DFT results

RPA@r2SCAN gives Mo$_{2}$NiAl$_{3}$ (R$\bar{3}$m) a formation energy of -0.34 eV/atom.

DFT-PBEsol gives SrCaIr4Ge4 (Cmmm) a formation energy of -0.66 eV/atom.